Computed values

low-density amorphous InGaZnO4 (5.24 g/cm³), Ga atom (neighbours O at 1.82, 1.87, 1.89 and 1.90 Å; nearest metal Zn at 2.88 Å; 5.29 Å from the defect) at an O vacancy holding one H (charge 0; as H on metal; the missing O was bonded to 2 Ga and 2 Zn; nearest metals Ga at 1.7 Å, Zn at 2.5 Å, Ga at 2.9 Å, In at 3.3 Å and Zn at 3.5 Å); HSE06 on r2SCAN geometries (remark: a learned potential made the glass; this form is never the stable one in HSE06); atomic s spin population ρs in the PAW sphere: 0.003 electrons; spin-up minus spin-down p occupancy of the atom's PAW sphere: 0.003 electrons; atomic d spin population ρd within the PAW radius: 0.001 electrons
amorphous In-Ga-Zn oxide (In:Ga:Zn = 1:2:1), Ga atom (neighbours O at 1.86, 1.91, 1.91, 2.03 and 2.20 Å; nearest metal Zn at 2.87 Å; 2.96 Å from the defect) at interstitial H (charge 0; as H on metal; nearest metals Zn at 1.9 Å, Ga at 2.7 Å, Ga at 3.0 Å, Ga at 3.2 Å and Zn at 3.4 Å); LAK on r2SCAN geometries (remark: a learned potential made the glass; the structure isn't a minimum in HSE06; this form is never the stable one in HSE06); atomic s spin population ρs in the PAW sphere: -0.002 electrons; spin-up minus spin-down p occupancy of the atom's PAW sphere: -0.002 electrons; atomic d spin population ρd within the PAW radius: 0.000 electrons
a-In–Ga–Zn–O with cation ratio In:Ga:Zn = 5:1:6, O atom (neighbours Zn at 2.03 Å (which has 4 O), Zn at 2.08 Å (4 O), In at 2.25 Å (5 O), In at 2.26 Å (6 O); 2.56 Å from the defect) at interstitial H (charge 0; as H on metal; nearest metals Zn at 1.7 Å, Zn at 2.0 Å, Zn at 2.5 Å, In at 2.6 Å and Zn at 3.0 Å); r²SCAN (remark: a learned potential made the glass; the structure isn't a minimum in HSE06; this form is never the stable one in HSE06); atomic s spin population ρs in the PAW sphere: 0.003 electrons; spin-up minus spin-down p occupancy of the atom's PAW sphere: 0.068 electrons
a-In–Ga–Zn–O with cation ratio In:Ga:Zn = 2:1:1, In atom (neighbours O at 2.12, 2.13, 2.15, 2.16 and 2.28 Å; nearest metal In at 3.08 Å; 2.23 Å from the defect) at an O vacancy (charge +1; the missing O was bonded to 2 In and 1 Ga; nearest metals In at 1.9 Å, Ga at 2.2 Å, In at 2.2 Å, Zn at 3.8 Å and In at 3.9 Å); LAK on r2SCAN geometries (remark: a learned potential made the glass; this form is never the stable one in HSE06); atomic s spin population ρs in the PAW sphere: 0.002 electrons; spin-up minus spin-down p occupancy of the atom's PAW sphere: 0.008 electrons; atomic d spin population ρd within the PAW radius: 0.008 electrons
amorphous Ga-Zn-O with Ga:Zn = 5:1, Ga atom (neighbours O at 1.90, 1.91, 1.94 and 1.95 Å; nearest metal Ga at 2.66 Å; 2.36 Å from the defect) at an O vacancy (charge +1; the missing O was bonded to 3 Ga; nearest metals Ga at 1.9 Å, Ga at 2.1 Å, Ga at 2.4 Å, Ga at 2.4 Å and Ga at 3.2 Å); HSE06 on r2SCAN geometries (remark: a learned potential made the glass; this form is never the stable one in HSE06); atomic s spin population ρs in the PAW sphere: 0.053 electrons; spin-up minus spin-down p occupancy of the atom's PAW sphere: 0.061 electrons; atomic d spin population ρd within the PAW radius: 0.020 electrons
amorphous Ga-Zn-O with Ga:Zn = 1:2, O atom (neighbours Zn at 1.89 Å (which has 3 O), Ga at 1.93 Å (4 O), Zn at 2.02 Å (4 O), Zn at 2.31 Å (5 O); 2.36 Å from the defect) at an O vacancy (charge +1; the missing O was bonded to 1 Ga and 2 Zn; nearest metals Ga at 1.8 Å, Zn at 2.1 Å, Zn at 2.3 Å, Zn at 3.2 Å and Ga at 3.4 Å); HSE06 on r2SCAN geometries (remark: a learned potential made the glass; it may ionize in a larger cell; this form is never the stable one in HSE06); atomic s spin population ρs in the PAW sphere: 0.014 electrons; spin-up minus spin-down p occupancy of the atom's PAW sphere: 0.052 electrons
a-In–Ga–Zn–O with cation ratio In:Ga:Zn = 1:3:2, Ga atom (neighbours O at 1.83, 1.87 and 1.87 Å; nearest metal Ga at 2.88 Å; 1.87 Å from the defect) with the most spin in its sphere at an O vacancy holding one H (charge 0; as H on metal; the missing O was bonded to 1 In and 2 Ga; nearest metals Ga at 1.6 Å, Ga at 1.9 Å, In at 2.5 Å, Zn at 3.3 Å and In at 3.5 Å); r²SCAN (remark: a learned potential made the glass; it may ionize in a larger cell; this form is never the stable one in HSE06); atomic s spin population ρs in the PAW sphere: 0.126 electrons; spin-up minus spin-down p occupancy of the atom's PAW sphere: 0.108 electrons; atomic d spin population ρd within the PAW radius: 0.004 electrons
amorphous In-Zn-O with In:Zn = 1:5, In atom (neighbours O at 2.09, 2.13, 2.16, 2.19 and 2.24 Å; nearest metal Zn at 2.97 Å; 3.26 Å from the defect) at interstitial H (charge 0; as H on metal; nearest metals Zn at 1.6 Å, Zn at 1.8 Å, In at 2.7 Å, Zn at 2.9 Å and Zn at 2.9 Å); LAK on r2SCAN geometries (remark: a learned potential made the glass; the structure isn't a minimum in HSE06; this form is never the stable one in HSE06); atomic s spin population ρs in the PAW sphere: -0.002 electrons; spin-up minus spin-down p occupancy of the atom's PAW sphere: -0.002 electrons; atomic d spin population ρd within the PAW radius: 0.000 electrons
a-In–Ga–Zn–O with cation ratio In:Ga:Zn = 3:1:1, In atom (neighbours O at 2.07, 2.07, 2.08, 2.24 and 2.37 Å; nearest metal Zn at 3.10 Å; 3.65 Å from the defect) at an O vacancy (charge +1; the missing O was bonded to 2 In and 1 Zn; nearest metals In at 1.5 Å, In at 2.5 Å, Zn at 2.7 Å, Ga at 3.2 Å and In at 3.5 Å); LAK on r2SCAN geometries (remark: a learned potential made the glass; this form is never the stable one in HSE06); atomic s spin population ρs in the PAW sphere: 0.003 electrons; spin-up minus spin-down p occupancy of the atom's PAW sphere: 0.002 electrons; atomic d spin population ρd within the PAW radius: 0.000 electrons
amorphous In-Ga-Zn oxide (In:Ga:Zn = 1:3:6), O atom (neighbours Zn at 1.91 Å (which has 3 O), Zn at 1.93 Å (4 O), Zn at 2.00 Å (4 O), Zn at 2.01 Å (3 O); 3.84 Å from the defect) at an O vacancy holding one H (charge 0; as H on metal; the missing O was bonded to 1 Ga and 3 Zn; nearest metals Zn at 1.8 Å, Ga at 1.9 Å, Zn at 2.2 Å, Zn at 2.7 Å and Zn at 3.5 Å); LAK on r2SCAN geometries (remark: a learned potential made the glass; it may ionize in a larger cell; this form is never the stable one in HSE06); atomic s spin population ρs in the PAW sphere: 0.010 electrons; spin-up minus spin-down p occupancy of the atom's PAW sphere: 0.068 electrons
amorphous Ga2O3, Ga atom (neighbours O at 1.85, 1.88, 1.92 and 2.22 Å; nearest metal Ga at 3.00 Å; 1.54 Å from the defect) with the most spin in its sphere at an O vacancy (charge +1; the missing O was bonded to 3 Ga; nearest metals Ga at 1.5 Å, Ga at 1.8 Å, Ga at 2.3 Å, Ga at 3.2 Å and Ga at 3.3 Å); LAK on r2SCAN geometries (remark: a learned potential made the glass; this form is never the stable one in HSE06); atomic s spin population ρs in the PAW sphere: 0.058 electrons; spin-up minus spin-down p occupancy of the atom's PAW sphere: 0.068 electrons; atomic d spin population ρd within the PAW radius: 0.013 electrons
amorphous In-Ga-Zn oxide (In:Ga:Zn = 3:2:1), In atom (neighbours O at 2.08, 2.10, 2.17, 2.18 and 2.29 Å; nearest metal In at 3.20 Å; 2.25 Å from the defect) at an O vacancy (charge +1; the missing O was bonded to 3 In and 1 Ga; nearest metals Ga at 1.8 Å, In at 2.3 Å, In at 2.6 Å, In at 2.7 Å and In at 3.7 Å); LAK on r2SCAN geometries (remark: a learned potential made the glass; this form is never the stable one in HSE06); atomic s spin population ρs in the PAW sphere: 0.018 electrons; spin-up minus spin-down p occupancy of the atom's PAW sphere: 0.013 electrons; atomic d spin population ρd within the PAW radius: 0.006 electrons
amorphous In-Zn-O with In:Zn = 1:3, In atom (neighbours O at 2.04, 2.04, 2.11 and 2.22 Å; nearest metal Zn at 2.96 Å; 2.32 Å from the defect) at an O vacancy (charge +1; the missing O was bonded to 2 In and 1 Zn; nearest metals Zn at 1.8 Å, In at 2.2 Å, In at 2.3 Å, Zn at 3.2 Å and Zn at 3.3 Å); r²SCAN (remark: a learned potential made the glass; it may ionize in a larger cell; this form is never the stable one in HSE06); atomic s spin population ρs in the PAW sphere: 0.005 electrons; spin-up minus spin-down p occupancy of the atom's PAW sphere: 0.005 electrons; atomic d spin population ρd within the PAW radius: 0.004 electrons
amorphous In-Ga-O with In:Ga = 1:5, Ga atom (neighbours O at 1.83, 1.83, 1.88 and 1.98 Å; nearest metal Ga at 2.81 Å; 2.06 Å from the defect) at an O vacancy (charge +1; the missing O was bonded to 1 In and 2 Ga; nearest metals Ga at 2.1 Å, In at 2.1 Å, Ga at 2.6 Å, Ga at 2.9 Å and Ga at 3.4 Å); r²SCAN (remark: a learned potential made the glass; it may ionize in a larger cell; this form is never the stable one in HSE06); atomic s spin population ρs in the PAW sphere: 0.020 electrons; spin-up minus spin-down p occupancy of the atom's PAW sphere: 0.012 electrons; atomic d spin population ρd within the PAW radius: 0.005 electrons
amorphous Ga-Zn-O with Ga:Zn = 1:1, Ga atom (neighbours O at 1.85, 1.86 and 1.87 Å; H at 1.70 Å; nearest metal Ga at 3.06 Å; 1.7 Å from the defect) at an O vacancy holding one H (charge 0; as H on metal; the missing O was bonded to 2 Ga and 1 Zn; nearest metals Ga at 1.8 Å, Ga at 2.0 Å, Zn at 2.4 Å, Ga at 3.6 Å and Ga at 3.7 Å); HSE06 on r2SCAN geometries (remark: a learned potential made the glass; this form is never the stable one in HSE06); atomic s spin population ρs in the PAW sphere: 0.020 electrons; spin-up minus spin-down p occupancy of the atom's PAW sphere: 0.027 electrons; atomic d spin population ρd within the PAW radius: 0.004 electrons
a-In–Ga–Zn–O with cation ratio In:Ga:Zn = 1:1:4, Zn atom (neighbours O at 1.89, 2.01 and 2.46 Å; nearest metal Zn at 2.87 Å; 1.51 Å from the defect) with the most spin in its sphere at an O vacancy holding one H (charge 0; as H on metal; the missing O was bonded to 4 Zn; nearest metals Zn at 1.5 Å, Zn at 2.3 Å, Zn at 2.9 Å, Zn at 3.1 Å and Zn at 3.2 Å); r²SCAN (remark: a learned potential made the glass; it may ionize in a larger cell; this form is never the stable one in HSE06); atomic s spin population ρs in the PAW sphere: 0.121 electrons; spin-up minus spin-down p occupancy of the atom's PAW sphere: 0.060 electrons; atomic d spin population ρd within the PAW radius: -0.003 electrons
a-In–Ga–Zn–O with cation ratio In:Ga:Zn = 3:1:2, In atom (neighbours O at 2.07, 2.14, 2.28 and 2.29 Å; nearest metal In at 2.98 Å; 1.96 Å from the defect) with the most spin in its sphere at an O vacancy (charge +1; the missing O was bonded to 3 In and 1 Ga; nearest metals In at 2.0 Å, In at 2.2 Å, In at 2.3 Å, Ga at 2.9 Å and Zn at 3.2 Å); r²SCAN (remark: a learned potential made the glass; this form is never the stable one in HSE06); atomic s spin population ρs in the PAW sphere: 0.082 electrons; spin-up minus spin-down p occupancy of the atom's PAW sphere: 0.062 electrons; atomic d spin population ρd within the PAW radius: 0.005 electrons
amorphous Ga-Zn-O with Ga:Zn = 2:1, O atom (neighbours Zn at 1.86 Å (which has 3 O), Zn at 1.90 Å (4 O), Zn at 1.91 Å (4 O); 2.55 Å from the defect) at interstitial H (charge 0; as H on metal; nearest metals Zn at 1.7 Å, Zn at 2.8 Å, Ga at 3.2 Å, Ga at 3.3 Å and Ga at 3.4 Å); HSE06 on r2SCAN geometries (remark: a learned potential made the glass; this form is never the stable one in HSE06); atomic s spin population ρs in the PAW sphere: 0.005 electrons; spin-up minus spin-down p occupancy of the atom's PAW sphere: 0.177 electrons
amorphous In-Zn-O with In:Zn = 1:2, O atom (neighbours Zn at 2.00 Å (which has 4 O), Zn at 2.00 Å (4 O), Zn at 2.05 Å (4 O), In at 2.13 Å (3 O); 4.17 Å from the defect) at an O vacancy holding one H (charge 0; as H on metal; the missing O was bonded to 3 Zn; nearest metals Zn at 1.6 Å, Zn at 1.7 Å, Zn at 2.8 Å, Zn at 3.1 Å and In at 3.2 Å); LAK on r2SCAN geometries (remark: a learned potential made the glass; this form is never the stable one in HSE06); atomic s spin population ρs in the PAW sphere: 0.004 electrons; spin-up minus spin-down p occupancy of the atom's PAW sphere: 0.067 electrons
amorphous Ga-Zn-O with Ga:Zn = 1:5, Zn atom (neighbours O at 1.91, 1.98 and 2.00 Å; nearest metal Zn at 2.84 Å; 2.47 Å from the defect) at an O vacancy (charge +1; the missing O was bonded to 4 Zn; nearest metals Zn at 1.8 Å, Zn at 2.1 Å, Zn at 2.3 Å, Zn at 2.5 Å and Zn at 3.4 Å); LAK on r2SCAN geometries (remark: a learned potential made the glass; this form is never the stable one in HSE06); atomic s spin population ρs in the PAW sphere: 0.015 electrons; spin-up minus spin-down p occupancy of the atom's PAW sphere: 0.021 electrons; atomic d spin population ρd within the PAW radius: 0.015 electrons
a-In–Ga–Zn–O with cation ratio In:Ga:Zn = 1:1:2, In atom (neighbours O at 2.10, 2.16, 2.17, 2.18, 2.23 and 2.30 Å; nearest metal Zn at 3.11 Å; 3.36 Å from the defect) at interstitial H (charge 0; as H on metal; nearest metals Zn at 1.7 Å, In at 1.8 Å, Zn at 2.7 Å, Ga at 3.3 Å and In at 3.4 Å); HSE06 on r2SCAN geometries (remark: a learned potential made the glass; the structure isn't a minimum in HSE06; this form is never the stable one in HSE06); atomic s spin population ρs in the PAW sphere: -0.004 electrons; spin-up minus spin-down p occupancy of the atom's PAW sphere: -0.004 electrons; atomic d spin population ρd within the PAW radius: 0.001 electrons
amorphous In-Ga-O with In:Ga = 1:2, Ga atom (neighbours O at 1.79, 1.84 and 1.91 Å; nearest metal Ga at 2.85 Å; 1.88 Å from the defect) with the most spin in its sphere at an O vacancy (charge +1; the missing O was bonded to 2 Ga; nearest metals Ga at 1.7 Å, Ga at 1.9 Å, Ga at 2.6 Å, In at 3.3 Å and In at 3.6 Å); HSE06 on r2SCAN geometries (remark: a learned potential made the glass; this form is never the stable one in HSE06); atomic s spin population ρs in the PAW sphere: 0.063 electrons; spin-up minus spin-down p occupancy of the atom's PAW sphere: 0.098 electrons; atomic d spin population ρd within the PAW radius: 0.012 electrons
amorphous In-Ga-Zn oxide (In:Ga:Zn = 5:1:3), O atom (neighbours In at 2.10 Å (which has 4 O), In at 2.10 Å (5 O), Zn at 2.12 Å (4 O), In at 2.18 Å (5 O); 2.77 Å from the defect) at an O vacancy (charge +1; the missing O was bonded to 4 In; nearest metals In at 1.9 Å, In at 2.1 Å, In at 2.1 Å, In at 2.5 Å and Zn at 3.2 Å); r²SCAN (remark: a learned potential made the glass; the structure isn't a minimum in HSE06; it may ionize in a larger cell; this form is never the stable one in HSE06); atomic s spin population ρs in the PAW sphere: 0.007 electrons; spin-up minus spin-down p occupancy of the atom's PAW sphere: 0.046 electrons
amorphous In-Zn-O with In:Zn = 1:1, Zn atom (neighbours O at 1.93, 1.95 and 2.06 Å; H at 1.71 Å; nearest metal Zn at 2.82 Å; 1.71 Å from the defect) at an O vacancy holding two H (charge +1; as two H on metals; the missing O was bonded to 2 In and 1 Zn; nearest metals Zn at 1.8 Å, In at 2.1 Å, In at 2.2 Å, In at 3.2 Å and In at 3.4 Å); HSE06 on r2SCAN geometries (remark: a learned potential made the glass; the structure isn't a minimum in HSE06; this form is never the stable one in HSE06); atomic s spin population ρs in the PAW sphere: 0.000 electrons; spin-up minus spin-down p occupancy of the atom's PAW sphere: 0.026 electrons; atomic d spin population ρd within the PAW radius: 0.045 electrons